r2SCAN+rVV10 run on rutile-type SnO2(110) slab with 7.0 HBr per nm² adsorbed on its originally bare surface, removal of one surface atom as SnBr4(g), A = 1.29 nm² per surface cell (remark: not checked against measurements; a rebuilt layer, which a real surface needn't reach; an upper bound; sensitive to the slab's thickness) finished: lowest-energy removal cost among the sites examined, any ligands taken off the surface = 3.44 eV
r²SCAN run on In-Zn-O in the amorphous phase (In:Zn at. ratio 5:1), O atom (bonded to 3 In and 1 Zn; to 4 In without the defect; 2.79 Å from the defect) at an O vacancy holding one H (charge -1; as H on metal; the missing O was bonded to 4 In; nearest metals In at 1.9 Å, In at 2.0 Å, In at 2.3 Å, In at 2.9 Å and Zn at 3.7 Å) (remark: such values missed their lab check; a learned potential made the glass; it may ionize in a larger cell; metals trap two of the electrons, and in HSE06 such forms are almost never as stable as charge +1) finished: ¹⁷O C_Q = 2.59 MHz, asymmetry parameter η of the electric field gradient tensor = 0.33
r2SCAN+rVV10 run on bare (10-10) face of AlN, C atom (bonded to O and Mo; C-O 1.14 Å, C-Mo 2.06 Å; one of 2 alike) of intact adsorbed Mo(CO)6, areal coverage of 1.08 per square nanometer (remark: a bond of the surface opens) finished: Δz above the uppermost heavy atom of the adsorbate-free surface = 4.5 Å
PBEsol on HSE06 geometries run on 4H-SiC (space group P63mc), interstitial Au, 4H polytype, charge +2, spin 1/2, about Cs symmetry, nucleus: Au with 4 C at 2.04 to 2.38 Å and 1 Si at 2.31 Å, part of the defect, 2.1 Å from the atom with the most spin (remark: transition-metal guests' couplings missed their lab check; rough, as it's sensitive to the k-mesh; the orbital term is left out, and may be large) finished: isotropic hyperfine parameter a for ¹⁹⁷Au = 4.25 MHz, axial hyperfine constant b of the ¹⁹⁷Au nucleus (where A∥ = a + 2b) = 18.6 MHz